At the ωB97X-D3(BJ) level, gaseous TaH⁺ (quartet, cation of: tantalum monohydride) shows a Hirshfeld charge on Ta of 1.05 e, a Hirshfeld charge on H of -0.05 e, a Hirshfeld spin population on the Ta atom of 2.99 and a Hirshfeld spin population on the H atom of 0.01.
At the HSE06 level, an O vacancy complexed with a C-for-O substitution in monoclinic zirconia in P21/c, monoclinic (charge -1, spin 1/2, on the O site with 4 Zr at a mean 2.21 Å and the O site with 3 Zr at a mean 2.09 Å, about C1 symmetry, nucleus: Zr with 5 O at 2.11 to 2.20 Å and 1 C at 2.12 Å, 4.15 Å from the atom with the most spin) (remark: hardly checked against measurements for such a metal; the orbital term is left out, and may be large; the isotropic part lacks core polarization) shows a ⁹¹Zr dipolar hyperfine term T (A∥ = a_iso + 2T) of -5.15 MHz.
At the r2SCAN+rVV10 level, the reaction Hf(NMe2)4 → Hf(NMe2)3* + NMe2* (Hf(NMe2)4 = tetrakis(dimethylamido)hafnium) at a full inhibitor layer of methoxytrimethylsilane (bound by SiMe3(OMe) → SiC4H11O* + ½ H2; 2.7 per nm²) on bare W(110) (1.48 nm² cell) (remark: not checked against measurements; the inhibitors move aside, over an unknown barrier) shows an apparent activation energy relative to the separated reactants of 1.41 eV, a barrier height measured from the adsorbed state of 2.08 eV, a shift of the transition-state energy by the inhibitor, inhibited less uninhibited surface, each at its best site of 5.00 eV and a final-state energy with products adsorbed, relative to reactants at infinite separation of 0.18 eV.
According to r2SCAN+rVV10//rev-vdW-DF2, the reaction RuOF4(g) + 1/2 chd(g) → Ru(s) + 1/3 C6H6(g) + CF2O(g) + 2 HF(g) (chd: 1,3-cyclohexadiene) (remark: this method missed its lab check, putting depositions too far uphill) has a reaction energy without zero-point or thermal corrections of -3.15 eV, a ΔG_rxn (200 °C, each gas at 1 bar) of -4.39 eV, a ΔG_rxn (300 °C, each gas at 1 bar) of -4.64 eV and a ΔG_rxn (400 °C, each gas at 1 bar) of -4.88 eV.
At the HISS level, H interstitial in amorphous In-Ga-Zn-O (In:Ga:Zn = 4:2:3) (Fermi level at the conduction band minimum, against ½H2) (remark: a learned potential made the glass; not checked against measurements; some of its traps are shallow in r2SCAN, and may ionise in a larger cell) shows a site-to-site variation (standard deviation) of ΔHf for the defect with charge -1 of 0.50 eV.
According to HSE06 on r2SCAN geometries, an O vacancy (charge +1; the missing O was bonded to 1 In and 2 Ga; nearest metals In at 1.7 Å, Ga at 2.0 Å, Ga at 2.0 Å, Ga at 3.6 Å and Ga at 3.8 Å) in amorphous In-Ga-Zn oxide (In:Ga:Zn = 1:2:1) (remark: not checked against measurements; a learned potential made the glass; this form is never the stable one in HSE06) has an rms width of the whole ESR spectrum from In, Ga and H hyperfine coupling of 628.6 mT, a square root of the second central moment of the full EPR spectrum due to In, Ga and H hyperfine interactions without the nucleus contributing most of 9.0 mT and an effective fraction of the ~170-atom cell over which the spin is delocalised (participation ratio) of 0.024.
According to HSE06, polar orthorhombic (Pca21) HfO2 with Sn on 18.8% of the cation sites (stress-free, one quasi-random Hf26Sn6O64 cell, single domain, axis 1 the long one and 3 along the polarization as counted from fluorite) (remark: not checked against measurements; uncertain, as one strain is very soft) has a piezoelectric coefficient d33 of -13.0 pm/V, a piezoelectric coefficient d31 of -52.9 pm/V, a piezoelectric coefficient d32 of 3.8 pm/V, a piezoelectric coefficient d15 of -21.1 pm/V and a piezoelectric coefficient d24 of 1.9 pm/V.
According to r2SCAN + Boltzmann transport with a constant relaxation time, orthorhombic intermetallic Pt2Al in Pnma, orthorhombic (r2SCAN structure, axes b < a < c) (remark: this method missed its lab check on Hall coefficients for a constant mean free path; a component's sign depends on the scattering that is assumed) has a weak-field ordinary Hall coefficient at 295 K with the magnetic field along the a axis of 3.21 ×10⁻¹⁰ m³/C, a weak-field ordinary Hall coefficient at 295 K with the magnetic field along the b axis of 1.16 ×10⁻¹⁰ m³/C, a normal Hall coefficient at 295 K in a weak magnetic field parallel to c (negative for n-type conduction) of 3.47 ×10⁻¹⁰ m³/C and an orientation-averaged normal Hall coefficient at 295 K (low field, negative for n-type conduction) of 2.61 ×10⁻¹⁰ m³/C.